Computed values

zinc blende SiC, migration of the N interstitial, path: the lowest for long-range travel, charge +1 / DFT-PBEsol (remark: a change of spin could lower the barrier; not checked against measurements) / lowest principal value of the saddle's elastic dipole less the ground state's orientation average (positive if it expands the crystal) -11.1 eV / middle principal value of the saddle's elastic dipole less the ground state's orientation average (positive if it expands the crystal) -4.2 eV / highest principal value of the saddle's elastic dipole less the ground state's orientation average (positive if it expands the crystal) 8.6 eV
Gd-substituted wurtzite GaN (41.7% cation-site substitution), zero external stress, single Ga28Gd20N48 SQS cell, concerted ferroelectric switching via layered hexagonal geometry / DFT (LDA) (remark: the same calculation in r2SCAN+rVV10 missed its lab check; real films switch at far lower fields) / intrinsic coercive field from the path's steepest slope (forward) 21.7 MV/cm / intrinsic coercive field from the path's steepest slope (backward) 24.1 MV/cm
gas-phase ion-pair formation e⁻ + Ru(CO)3(py) → Ru(CO)2(py)⁻ + CO⁺ + e⁻, py: pyridine / PBE0-D3(BJ)//ωB97X-D3(BJ) (remark: not checked against measurements) / thermochemical threshold energy at 0 K 14.61 eV
Si2N2O (space group Cmc21), Fe on Si's site, charge -1, spin 5/2, about C1 symmetry / PBEsol on HSE06 geometries / net spin on all the Fe atoms 3.87 electrons / net spin on all the N atoms 0.73 electrons / net spin on all the O atoms 0.25 electrons / net spin on all the Si atoms 0.15 electrons
c-In2O3, Nb_In, Wyckoff 24d, CN = 6 (O), d_avg = 2.19 Å / DFT (r2SCAN) / distance from the Nb atom to its nearest neighbour, O (charge +2) 1.96 Å / displacement of the Nb atom from the lattice site (charge +2) 0.02 Å
silanol-terminated SiO2 (α-cristobalite, (101) face) with 4.9 single ≡Si–OH sites per nm², Ru atom (in C2HO3Ru; bonded to 2 C and O, and to 2 O of the surface) of the adsorbed product of the step O-Ru(C5H5)(CO)2* + H2O → O-Ru(OH)(CO)2* + CpH (earlier: RuCpEt(CO)2 binds at O-H and loses Et as C2H6), at a coverage of 0.61/nm² / PBEsol ΔSCF on r2SCAN+rVV10 geometries (remark: its lab check passed, but had no case like this; its calibration, in a metal, may not carry over; the product may have lower forms; less sure for a transition metal in a compound) / core-level Ru 3d5/2 binding energy (from the vacuum level of the adsorbate-free surface, calibrated to one measured line) 289.05 eV
C_O accompanied by added F near the interface of an a-SiO2 layer on a-InGaZnO4 (model #2), 6.6 Å from interface 1 on the amorphous InGaZnO4 side / hybrid DFT (HSE06) (remark: one site in one model) / net spin moment (charge state +3) 0.00 μB
Mo(110) with 3.6 Br/nm² on the terrace, etch step *MoBr2 + *Br → MoBr3(g) (the Mo is an adatom, and takes Br from the terrace), simulation cell with a 1.12 nm² cross-section parallel to the surface / RPBE//r2SCAN+rVV10 (remark: not checked against measurements; other bonds change too; the open-shell product is less sure) / reaction energy (to the separated products) 4.30 eV / desorption energy of the gaseous product 3.69 eV / desorption energy of the gaseous product (from its lowest adsorbed form found) 3.80 eV
hydroxyl-terminated monoclinic ZrO2(-111) with 2.3 terminal and 2.3 bridged OH per nm² plus 2.3 coadsorbed H2O per nm², band of the wag of OH2 bonded to Zr (mixed with the rock of OH2 bonded to Zr; 3 modes per cell), cell covering 1.3 square nanometres / DFT-PBEsol (remark: not checked against measurements; rough, from few k-points) / infrared intensity (per cell, summed over both in-plane directions) 280 km/mol
HfO2/SiO2/Si(110), mean line of the regular O atoms inside the amorphous HfO2 in a stack / HSE06 ΔSCF (remark: one small model of the interface; includes this model's interface dipole) / core-level O 1s binding energy (from the valence band maximum of Si, calibrated to one measured line) 530.15 eV
amorphous mixed oxide of indium, gallium and zinc in the atomic proportions 4:1:1, In atom (neighbours O at 2.07, 2.09, 2.18 and 2.31 Å; H at 1.91 Å; nearest metal In at 3.33 Å; 1.91 Å from the defect) at interstitial H (charge -1; as H on metal; nearest metals In at 1.9 Å, In at 2.0 Å, Ga at 2.8 Å, In at 3.0 Å and In at 3.1 Å) / r2SCAN ΔSCF (remark: not checked against measurements; a learned potential made the glass; usually not the lowest form at this charge; without the cell's charged background, about 0.2 eV higher per unit of positive charge) / core-level In 3d binding-energy shift (relative to its element's mean in the defect-free film) -0.23 eV
AlN:Lu (16.7 cat%), layered hexagonal structure with the layers fixed flat, epitaxial constraint: wurtzite-phase (0001), biaxial strain +3%, single quasirandom configuration, Al40Lu8N48 / r2SCAN+rVV10 (remark: the same calculation in HSE06 missed its lab check) / calculated band gap (counting any defect levels) 2.62 eV
the aqueous cleavage of the Ge-Si bond of Ge(SiH3)2F-SiH3 (a cluster model of SiGe) by HF2⁻, 3 further explicit waters, etchant at 1 mol/L, direct path with no adduct / ωB97M-V/C-PCM//B3LYP-D4 (remark: this method missed its lab check; ωB97M-V's barriers for Ge and SiGe are far above those from measured etch rates) / Gibbs energy barrier at 25 °C (largest rise from the reactants or any minimum reached first) 153.8 kJ/mol / log10 of the Eyring rate per bond in s⁻¹ (25 °C, 1 mol/L of etchant) -14.2
loss of one F atom from adsorbed SiHF to the surface, forming SiH* and F*, on Si-terminated WSi2(112) in the tetragonal phase / harmonic transition-state theory on rev-vdW-DF2 (remark: this method missed its lab check on barriers; the surface itself rearranges) / log10 of the forward rate constant in s⁻¹ (200 °C) 6.2 / log10 of the forward rate constant in s⁻¹ (300 °C) 7.3 / log10 of the forward rate constant in s⁻¹ (400 °C) 8.1 / log10 of the backward rate constant in s⁻¹ (300 °C, per site at unit coverages) 4.5
parallel bilayer of H-MoTe2 in AbA AbA stacking, layers pressed together at 2 GPa, registry given from bottom to top, anions as capital letters / optB86b-vdW (remark: not checked against measurements; sensitive to the choice of valence shells) / energy (enthalpy) relative to AbA BcB stacking 184.57 meV per unit cell / interlayer spacing between the facing atomic planes 3.887 Å
clean Ru(0001), surface Ru atom (bonded to 9 Ru, and to F of the adsorbate; level with the adsorbate-free surface's top heavy atom; one of 3 alike) beside intact adsorbed HfF4, at a coverage of 0.99/nm² / r2SCAN on r2SCAN+rVV10 geometries / Bader charge of Ru (ground state) 0.14 e / Bader charge of Ru (with the core hole, counting its charge) -0.14 e / range of the initial-state Ru 3d5/2 shifts over the like atoms (highest less lowest) 0.06 eV
amorphous Ga-Zn-O with Ga:Zn = 2:1, O atom (bonded to 4 Ga; to 2 Ga without the defect; 3.82 Å from the defect) at an O vacancy holding two H (charge 0; as two H on metals; the missing O was bonded to 3 Ga; nearest metals Ga at 1.6 Å, Ga at 2.2 Å, Ga at 3.1 Å, Zn at 3.2 Å and Ga at 3.3 Å) / HSE06 on r2SCAN geometries (remark: such values missed their lab check; a learned potential made the glass) / quadrupole coupling C_Q of ¹⁷O 3.60 MHz
amorphous InGaZnO4 (a-InGaZnO4), O atom (bonded to 3 In; 2.67 Å from the defect) at an O vacancy (charge 0; the missing O was bonded to 2 In and 2 Zn; nearest metals In at 1.7 Å, Zn at 1.8 Å, In at 2.4 Å, Ga at 3.0 Å and Zn at 3.5 Å) / DFT (r2SCAN) (remark: not checked against measurements; a learned potential made the glass; includes a lasting rearrangement of the glass; with the core hole its sign may differ) / initial-state O 1s binding-energy shift (relative to its element's mean in the defect-free film) -0.19 eV / initial-state O 1s binding-energy shift (relative to the same atom without the defect) 0.04 eV
the reaction Ni(dmap)* → Ni(CH3N(CH3)CH2C(CH3)O)* + H* on Si-terminated NiSi2(111), dmap: 1-dimethylamino-2-propoxide / harmonic transition-state theory on RPBE//rev-vdW-DF2 (remark: the barrier may be too low, as DFT didn't follow the whole path) / log10 of the forward rate constant in s⁻¹ (200 °C) -1.2 / log10 of the forward rate constant in s⁻¹ (300 °C) 1.3 / log10 of the forward rate constant in s⁻¹ (400 °C) 3.2 / log10 of the backward rate constant in s⁻¹ (300 °C, per site at unit coverages) 7.6
interstitially incorporated O2 molecule in amorphous indium-gallium oxide (In:Ga molar ratio of 2:1), charge 0, O2 molecule with spin multiplicity 3, neither oxygen atom bound to a metal / DFT (r2SCAN) (remark: a learned potential made the glass) / O-O bond length 1.212 Å / highest harmonic wavenumber of the defect's atoms, with the host held 1534 cm-1 / mean Bader charge of that O -0.07 e
CuAu-type In0.5Ga0.5As, V_In, net magnetization 2 μB (q = -1), 1 μB (q = -2) / DFT (r2SCAN) (remark: one charge would lose its carrier to a band; from an extrapolated curve; such values missed their lab check) / relaxation energy (charge -1, from the geometry of charge -2) 0.10 eV / Huang Rhys factor (charge -1, from the geometry of charge -2) 8.8
gas-phase dissociation Rh(C4H6) → Rh + 1,3-C4H6, ligand: butadiene / B2GP-PLYP-D3(BJ)//ωB97X-D3(BJ) (remark: not checked against measurements; a ground state's spin is unsure; an atom's spin-orbit lowering may be too small) / bond dissociation energy at 0 K 2.17 eV
clean Co(0001), reaction Ru(EtCp)2 → Ru(EtCp)* + EtCp* (Ru(EtCp)2 = bis(ethylcyclopentadienyl)ruthenium) at a full inhibitor layer of acetylacetone (enol) (bound by Hacac → C5H7O2* + ½ H2; 2.7 per nm²), cell footprint 1.47 nm², gas pressure set to 10 Pa / transition-state theory on r2SCAN+rVV10 (remark: not checked against measurements; from a constrained structure, not a true saddle; with estimated vibrations) / log10 of the prefactor of the reaction from the adsorbed state in s⁻¹ (250 °C) 13.1 / log10 of the rate constant of the reaction from the adsorbed state in s⁻¹ (250 °C) -38.0
SiClF2 adsorbed on the Ni/Si termination of NiSi(111) / RPBE//rev-vdW-DF2 (remark: the same calculation in rev-vdW-DF2 missed its lab check) / formation energy (against HF(g), SiH4(g), HCl(g) and H2(g)) -3.44 eV